First-principles data

Within SevenNet-l3i5 (machine-learned potential), Ga3Al3AsP5 (P1, no. 1) (at 1 GPa) is found to have a cell volume per atom of 21 Å^3/atom.

Within PBE, PbZn3S4 (R3m, no. 160) is found to have a density of 4.738 g/cc, an avg. NN distance rNN of 2.419 angstrom, a cell length a of 3.915 angstrom, a c of 42.11 angstrom and a mean distance between the zinc site and the 4 closest atoms of 2.379 angstrom.

SnGeTiSiO8 (Imm2, no. 44) was studied in PBEsol, where its shear sound speed (polycrystalline) equals 4.694 km s⁻¹ and its θD^el equals 724.3 K.

Within PET-OMat-S+D3(BJ) (machine-learned potential), Li2ZrSeO6 (R3) (remark: without LO-TO splitting) is found to have a highest phonon wavenumber at q = 0 (without LO–TO splitting) of 780 cm-1.

Within PBE, Zr4Se3S (Pm-3m, no. 221) (remark: without LO-TO splitting) is found to have a highest phonon wavenumber at q = 0 (without LO–TO splitting) of 224 cm-1.

rock-salt LuS (Fm-3m) was studied in PBE+D3(BJ), where its electronic DOS in a window of about ±0.2 eV centered on the Fermi energy equals 0.398 states/eV per atom, its mean Fermi velocity ⟨vF⟩ equals 9.735 10⁵ m/s, its polycrystalline shear modulus in the Voigt-Reuss-Hill approximation equals 50.77 GPa, its E_Hill equals 132.7 GPa, its C11 equals 297.6 GPa and its C12 equals 22.94 GPa.

Zn2SeS (P-4m2, no. 115) was studied in CHGNet 0.3.0 (machine-learned potential), where its cell volume per atom equals 22 Å^3/atom.

Within PBEsol, In3N2As (Imm2, no. 44) (+1% biaxial strain in the (001) plane) is found to have a cell length a of 3.771 angstrom, a unit-cell parameter b of 11.48 angstrom, a c of 5.278 angstrom, a density of 6.503 g/cc, an avg. NN distance rNN of 2.243 angstrom and a min. As–1NN distance of 2.580 angstrom.